| crystal | case | method | remark | transition level above valence band (+1/-1) [eV] |
|---|---|---|---|---|
| N on O's site in amorphous In-Ga-Zn oxide (In:Ga:Zn = 1:3:2) | at an O site originally bonded to Ga at 1.87 Å, In at 2.07 Å, In at 2.07 Å | r²SCAN | a learned potential made the glass; not checked against measurements, and a related check on crystals missed; one site in one model | 0.60 |